According to PBEsol on HSE06 geometries, Sc on Si's site next to interstitial F in 4H-SiC in P63mc (4H polytype, charge -1, spin 1/2, on the quasi-cubic site of Si, about C1 symmetry, nucleus: Si with 4 C at 1.87 to 1.89 Å, 4.38 Å from the atom with the most spin) (remark: this charge is never the stable one; the isotropic part lacks core polarization) has an isotropic ²⁹Si hyperfine coupling a of -14.9 MHz and an axial ²⁹Si hyperfine coupling b (A∥ = a + 2b) of -3.38 MHz.